Simulation summary

compound	space group	system	method	remark	algebraically smallest eigenvalue of P$_{ij}$, the elastic dipole tensor, in the 0 charge state (positive if the crystal expands) [eV]	median of the three elastic dipole tensor eigenvalues for the defect with charge 0 (positive when the crystal tends to expand) [eV]	largest principal value of the elastic dipole tensor in charge state 0 (positive for lattice expansion) [eV]
3C-SiC	F-43m	B on C's site next to interstitial H, in its lowest form at each charge	DFT-HSE06	not checked against measurements	6.2	9.3	11.7